Computed values

According to r²SCAN, orthorhombic Au1 Y2 (space group #62) has a states at Fermi level with spin-orbit coupling of 0.75 per eV per atom. According to r2SCAN+rVV10, orthorhombic Ag1 Se2 Yb1 (space group #19) has a states at Fermi level with spin-orbit coupling of 0.75 per eV per atom. According to r²SCAN, tetragonal La4 O1 Sn2 (space group #139) has a states at Fermi level with spin-orbit coupling of 0.46 per eV per atom. At the r²SCAN level, tetragonal Ir5 Ta1 Ti4 (space group #123) shows a states at Fermi level with spin-orbit coupling of 0.75 per eV per atom and a cohesive energy with spin-orbit coupling of 6.68 eV/atom. According to r²SCAN, tetragonal Au1 Mg2 Pt1 (space group #123) has a states at Fermi level with spin-orbit coupling of 0.27 per eV per atom. At the r²SCAN level, PtCuAl (space group Fdd2) shows a states at Fermi level with spin-orbit coupling of 0.20 per eV per atom and a cohesive energy with spin-orbit coupling of 4.86 eV/atom. According to r²SCAN, HfZr3Pd4 (space group Pm) has a states at Fermi level with spin-orbit coupling of 0.74 per eV per atom. According to r²SCAN, Fe3Pt7 (space group C2/m) has a states at Fermi level with spin-orbit coupling of 0.57 per eV per atom and a cohesive energy with spin-orbit coupling of 5.23 eV/atom.